Simulation summary

## Rb3Ac2BiS6 [C2/m]
r²SCAN+rVV10 results
calculated least direct gap with spin-orbit coupling: 2.74 eV

## LiTl3F6 [Fm-3m, cubic]
r²SCAN shifted to the HSE06 gap results
onset of direct absorption at 10 per μm: 4.36 eV
direct absorption at 589 nm: 0.00 per μm
efficiency of an ideal solar cell 0.5 μm thick by direct absorption: 0.0 %

## KAmSiS4 [P2_1, monoclinic]
HSE06 hybrid DFT results
calculated least direct gap: 2.11 eV

## K2AgRhF6 [Fm-3m, cubic]
HSE06 hybrid DFT results
calculated least direct gap: 3.84 eV
calculated band gap with spin-orbit coupling: 3.66 eV
calculated least direct gap with spin-orbit coupling: 3.75 eV

## AcPdPtO6 [P-31c, trigonal]
r2SCAN meta-GGA results
mean Bader charge (Pd): 1.55 e
mean Bader charge (Pt): 1.80 e
mean Bader charge (Ac): 2.42 e
mean Bader charge (O): -0.96 e

## Ca3Zn4Si4 [Immm, orthorhombic]
r2SCAN meta-GGA results
states at the Fermi level: 0.14 per eV per atom

## Mn2VBr6 [C2/m, monoclinic]
r²SCAN+U+rVV10 results
hole mass (along b): 3.4 m_e
hole mass (at 22° from [101]): 9.7 m_e

## Ba4Cu2Sc2O9 [Fmmm, orthorhombic]
r²SCAN+U results
calculated least direct gap: 1.11 eV

## C17H17N3O2S [P2_1, monoclinic]
r²SCAN+rVV10 results
electrons per atom (filled shells, C 2p): 2.9
band centre from the valence band top (filled shells, C 2p): -4.26 eV
electrons per atom (filled shells, H 1s): 0.7
band centre from the valence band top (filled shells, H 1s): -5.16 eV
electrons per atom (filled shells, O 2p): 4.8
band centre from the valence band top (filled shells, O 2p): -3.16 eV

## Ni2Si [Pnma, orthorhombic]
r2SCAN meta-GGA results
energy of formation: -0.53 eV per atom
measured: formation enthalpy -132 kJ/mol (anti-PbCl2 type, low-temperature form, 298 K)

## YPd2In3 [Immm, orthorhombic]
r2SCAN meta-GGA results
reflectance (450 nm): 55 %
reflectance (550 nm): 61 %
reflectance (633 nm): 66 %
reflectance (650 nm): 66 %

## MgFe6Ge6 [P6/mmm]
r2SCAN meta-GGA results
absorption of a small sphere in water (400 to 700 nm): 11 μm²/μm³
absorption of a small sphere in water (700 to 1350 nm): 4.3 μm²/μm³

## wurtzite InSb [P63mc]
HSE06 hybrid DFT results
calculated band gap: 0.37 eV
measured: InSb (sphalerite, F-43m): band gap 0.18 eV (at Γ)

## Fr2KEuBr6 [Fm-3m, cubic]
HSE06 hybrid DFT results
calculated band gap: 1.75 eV

## Sc2CoAl4Si2 [I4/mmm]
r2SCAN meta-GGA results
absorption of a small sphere in water (400 to 700 nm): 12 μm²/μm³
absorption of a small sphere in water (700 to 1350 nm): 5.4 μm²/μm³

## CaRu2O6 [P-31m, trigonal]
r²SCAN shifted to the HSE06 gap results
calculated onset above band gap: 0.16 eV
onset of direct absorption at 10 per μm: 2.57 eV
direct absorption at 589 nm: 0.00 per μm
efficiency of an ideal solar cell 0.5 μm thick by direct absorption: 11.3 %

## Nb2Fe5AlB2 [P4/mbm, tetragonal]
r2SCAN meta-GGA results
electrons per atom (filled shells, B 2p): 2.7
band centre from the Fermi level (filled shells, B 2p): -4.27 eV

## Sn3Te [P4/mmm, tetragonal]
r²SCAN+rVV10 results
electrons per atom (filled shells, Sn 5s): 1.6
band centre from the Fermi level (filled shells, Sn 5s): -6.95 eV
electrons per atom (filled shells, Sn 5p): 2.3
band centre from the Fermi level (filled shells, Sn 5p): -3.25 eV
electrons per atom (filled shells, Te 5s): 1.8
band centre from the Fermi level (filled shells, Te 5s): -11.85 eV

## monoclinic CeNbO4
r²SCAN+U shifted to the HSE06 gap results
onset of direct absorption at 1 per μm: 3.07 eV
calculated onset above band gap: 0.16 eV
onset of direct absorption at 10 per μm: 6.19 eV
direct absorption at 589 nm: 0.00 per μm
efficiency of an ideal solar cell 0.5 μm thick by direct absorption: 3.7 %

## As2S3O12 [P2_1/c, monoclinic]
r²SCAN+rVV10 results
mean Bader charge (As): 1.94 e
mean Bader charge (S): 4.00 e
mean Bader charge (O): -1.32 e

## Mn2Rh3Ir3 [Pmmm]
r2SCAN meta-GGA results
net moment: 0.00 μB per atom

## Sr2Mg2Bi3 [C2/m, monoclinic]
r²SCAN+rVV10 results
energy of formation: -0.82 eV per atom

## RbLuHgS3 [Cmcm, orthorhombic]
r²SCAN+rVV10 results
nearest neighbours (Hg–S): 2.44 Å
nearest neighbours (Lu–S): 2.73 Å
nearest neighbours (Rb–S): 3.31 Å

## LaHf4Se8 [R-3m, rhombohedral]
r²SCAN+rVV10 results
states at the Fermi level: 0.31 per eV per atom